DFT results

With transition-state theory on optB88-vdW//r2SCAN+rVV10, we obtain for the reaction [C4H7O]* + Ru(dmbd)(CO)3 → [C4H7O]Ru(dmbd)(CO)2* + CO (Ru(dmbd)(CO)3 = tricarbonyl(2,3-dimethylbutadiene)ruthenium) at a full inhibitor layer of butanal (bound by butanal → C4H7O* + ½ H2; 5.6 per nm²) on clean TiN (100) facet (1.78 nm² cell, gas at 10 Pa) (remark: not checked against measurements; a spectator ligand has slipped on or left its metal; with estimated vibrations) an Arrhenius activation energy at 250 °C, relative to the adsorbed state of 3.01 eV, a decadic logarithm of the rate coefficient in s⁻¹ for reaction out of the adsorbed state at 250 °C of -17.9, a log10 of the reverse rate constant in s⁻¹ at 250 °C of 12.5 and a log10 of the reactive sticking coefficient at 250 °C of -29.1. Calculations on the reaction O-H* + Si3H8 → O-SiH(SiH3)2* + H2 on amorphous SiO$_2$ with 4.1×10¹⁴ OH/cm² (1.45 nm² cell, gas at 10 Pa) with transition-state theory on rev-vdW-DF2//r2SCAN+rVV10 (remark: this method missed its lab check on sticking probabilities; one patch of a glass that a learned potential made; the slab has a lower form) yield an Arrhenius activation energy at 250 °C, relative to the adsorbed state of 1.41 eV, a decadic logarithm of the rate coefficient in s⁻¹ for reaction out of the adsorbed state at 250 °C of -1.8, a log10 of the reverse rate constant in s⁻¹ at 250 °C of -9.4 and a log10 of the reactive sticking coefficient at 250 °C of -14.0. Calculations on the reaction HfCl4 → HfCl3* + Cl* at a full inhibitor layer of trimethoxy(phenyl)silane (bound by SiPh(OMe)3 → SiC9H13O3* + ½ H2; 1.3 per nm²), less one molecule per cell, on clean W(110) (1.48 nm² cell, gas at 10 Pa) with transition-state theory on optB88-vdW//r2SCAN+rVV10 (remark: not checked against measurements; with estimated vibrations) yield an Arrhenius activation energy at 250 °C, relative to the adsorbed state of 0.11 eV, a decadic logarithm of the rate coefficient in s⁻¹ for reaction out of the adsorbed state at 250 °C of 12.0, a log10 of the reverse rate constant in s⁻¹ at 250 °C of 12.0 and a log10 of the forward rate per site in s⁻¹ at 250 °C, ignoring the reverse reaction of 4.1. Calculations on the reaction Mo(CO)5* + H2 → Mo(CO)5(H2) (which leaves the surface) on amorphous Si3N4 with 4.3 NH2 and 4.3 NH per nm², carrying the product of Mo(CO)6 → Mo(CO)5* + CO (1.16 nm² cell, gas at 10 Pa) with transition-state theory on rev-vdW-DF2//r2SCAN+rVV10 (remark: not checked against measurements; its edge-sharing tetrahedra may be unusually reactive; one patch of a glass that a learned potential made; the slab has a lower form) yield an Arrhenius activation energy at 250 °C, relative to the adsorbed state of 1.01 eV, a decadic logarithm of the rate coefficient in s⁻¹ for reaction out of the adsorbed state at 250 °C of 2.0, a log10 of the reverse rate constant in s⁻¹ at 250 °C of 9.3 and a log10 of the reactive sticking coefficient at 250 °C of -10.8. With transition-state theory on rev-vdW-DF2//r2SCAN+rVV10, we obtain for the reaction O-H* + SiMe2(nOct)(NMe2) → O-SiMe2(nOct)* + HNMe2 (SiMe2(nOct)(NMe2) = (dimethylamino)dimethyl(octyl)silane) on amorphous Al$_2$O$_3$ with 7.2×10¹⁴ OH/cm² (2.22 nm² cell, gas at 10 Pa) (remark: this method missed its lab check on sticking probabilities; a lower path may exist; crowded by its periodic images; one patch of a glass that a learned potential made; the slab has a lower form) an Arrhenius activation energy at 250 °C, relative to the adsorbed state of 1.08 eV and a decadic logarithm of the rate coefficient in s⁻¹ for reaction out of the adsorbed state at 250 °C of 2.7. Calculations on the reaction [C2H5S]* + Ru(EtCp)2 → EtCp* + [C2H5S]Ru(EtCp) (Ru(EtCp)2 = bis(ethylcyclopentadienyl)ruthenium) at a full inhibitor layer of ethanethiol (bound by EtSH → C2H5S* + ½ H2; 6.1 per nm²) on bare Cu(111) (1.48 nm² cell, gas at 10 Pa) with transition-state theory on optB88-vdW//r2SCAN+rVV10 (remark: not checked against measurements; a higher saddle may lie on the way; a surface atom is drawn up, over an unknown barrier; an inhibitor lifts off the surface, over an unknown barrier; from a constrained structure, not a true saddle; with estimated vibrations) yield an Arrhenius activation energy at 250 °C, relative to the adsorbed state of 3.39 eV, a decadic logarithm of the rate coefficient in s⁻¹ for reaction out of the adsorbed state at 250 °C of -18.8 and a log10 of the reactive sticking coefficient at 250 °C of -36.1. Calculations on the reaction Ta(NMe2)5 → C10H29N5Ta* + H* (by C-H scission; Ta(NMe2)5 = pentakis(dimethylamido)tantalum) on clean Ru(0001) (1.01 nm² cell, gas at 10 Pa) with transition-state theory on optB88-vdW//r2SCAN+rVV10 (remark: r2SCAN+rVV10 missed its lab check on sticking probabilities; with estimated vibrations) yield an Arrhenius activation energy at 250 °C, relative to the adsorbed state of 0.18 eV, a decadic logarithm of the rate coefficient in s⁻¹ for reaction out of the adsorbed state at 250 °C of 11.4, a log10 of the reverse rate constant in s⁻¹ at 250 °C of 3.2 and a log10 of the reactive sticking coefficient at 250 °C of 0.0. Calculations on the reaction [C4H10O3P]H* + HfCp(NMe2)3 → [C4H10O3P]Hf(C5H5)(NMe2)2* + HNMe2 (HfCp(NMe2)3 = (cyclopentadienyl)tris(dimethylamido)hafnium) at a full inhibitor layer of butylphosphonic acid (bound by BuPO3H2 + OH* → PC4H10O3* + H2O; 3.3 per nm²) on amorphous HfO$_2$ with 6.7×10¹⁴ OH/cm² (1.19 nm² cell, gas at 10 Pa) with transition-state theory on rev-vdW-DF2//r2SCAN+rVV10 (remark: not checked against measurements; from a constrained structure, not a true saddle; one patch of a glass that a learned potential made; the top may be a constrained point on the way into the layer; with estimated vibrations) yield an Arrhenius activation energy at 250 °C, relative to the adsorbed state of 0.27 eV, a decadic logarithm of the rate coefficient in s⁻¹ for reaction out of the adsorbed state at 250 °C of 5.4 and a log10 of the reactive sticking coefficient at 250 °C of -7.7. With transition-state theory on rev-vdW-DF2//r2SCAN+rVV10, we obtain for the reaction MoOCl4 → MoOCl3* + Cl* at a full inhibitor layer of acetylacetone (enol) (bound by Hacac → C5H7O2* + ½ H2; 3.3 per nm²) on clean Mo(110) (1.54 nm² cell, gas at 10 Pa) (remark: not checked against measurements; an unconfirmed saddle; each molecule is taken to wait as the bound ion; the adsorbed precursor is ionized, so this holds only at about one per cell; with estimated vibrations) an Arrhenius activation energy at 400 °C, relative to the adsorbed state of 1.12 eV, a decadic logarithm of the rate coefficient in s⁻¹ for reaction out of the adsorbed state at 400 °C of 3.8 and a log10 of the forward rate per site in s⁻¹ at 400 °C, ignoring the reverse reaction of 2.8.